When substitutional Ba on the Cs site in Zn2Mg2CsAs3 (space group P-4m2, no. 115) (substituted fraction x = 1/4) is calculated with r2SCAN meta-GGA, the ΔE_sub is -0.13 eV.
When Bi substituting for Zr in Zr3O (space group P6322) (1 in 18) is calculated with MACE-MPA-0 (machine-learned potential), the ΔE_sub is 0.85 eV.
We ran TM on substitutional S on the N site (site 1 of 6) in Sn2GeSi3N8 (space group Cm, no. 8) (substituted fraction x = 1/16) (remark: doubtful: it includes the strain energy of another functional's geometry) and found that its ΔE_sub is 2.06 eV.
We ran DFT (PBEsol) on substitutional In on the Cu site in dicalcium cuprate (Ca2CuO3) (space group Immm, no. 71) (substituted fraction x = 1/5) and found that its ΔE_sub is 0.63 eV.
We ran HSE06 hybrid DFT on In substituting for Zn in Ag4Zn (space group C2/m) (1 in 7) and found that its ΔE_sub is -0.03 eV.
We ran r2SCAN+SOC on In substituting for Cd in CdZnO2 (space group Cmmm) (1 in 8) and found that its ΔE_sub is -0.80 eV.
We ran HSE06 hybrid DFT on Sc substituting for Ca in CaTi2O4 (space group Cmcm) (1 in 6) and found that its ΔE_sub is 0.37 eV.
When substitutional Bi on the Si site (site 5 of 7) in Si11C (space group Pmm2, no. 25) (substituted fraction x = 1/44) is calculated with SevenNet-0 (machine-learned potential), the ΔE_sub is 0.74 eV.
When substitutional Cr on the Ru site (site 1 of 2) in Ru2SnPbO6 (space group R3, no. 146) (substituted fraction x = 1/6) is calculated with DFT (PBEsol) (remark: doubtful), the ΔE_sub is -2.83 eV.
We ran SevenNet-0+D3(BJ) (machine-learned potential) on substitutional Y on the Hf site in cubic hafnium(IV) nitride (space group I-43d, no. 220) (substituted fraction x = 1/12) and found that its ΔE_sub is 1.42 eV.
When Sc substituting for Hf (10-fold site) in Hf3Te2 (space group I4/mmm) (1 in 15) is calculated with r2SCAN meta-GGA (remark: doubtful: it includes the strain energy of another functional's geometry), the ΔE_sub is 0.11 eV.
We ran DFT-LDA on substitutional Zr on the Ti site in Al2Ti (space group I4_1/amd, no. 141) (substituted fraction x = 1/8) (remark: doubtful: it includes the strain energy of another functional's geometry) and found that its ΔE_sub is -0.10 eV.
When substitutional Na on the Hg site in SnHgCu2Te4 (space group I-42m, no. 121) (substituted fraction x = 1/4) is calculated with PET-MAD-S 1.6 (machine-learned potential), the ΔE_sub is -1.09 eV.
We ran SevenNet-0 (machine-learned potential) on substitutional Al on the Sn site (next to 3 Se and 3 Te) in Sn2Pb5Se2Te5 (space group Cm, no. 8) (substituted fraction x = 1/6) and found that its ΔE_sub is -0.04 eV.
We ran rVV10 on Ca substituting for Sb (3-fold site) in stibnite Sb2S3 (space group Pnma) (1 in 16) and found that its ΔE_sub is -2.97 eV.
We ran HSE06 hybrid DFT on substitutional Si on the O site (site 3 of 4) in strontium orthogermanate (Sr2GeO4) (space group P2_1/c, no. 14) (substituted fraction x = 1/16) and found that its ΔE_sub is 6.84 eV.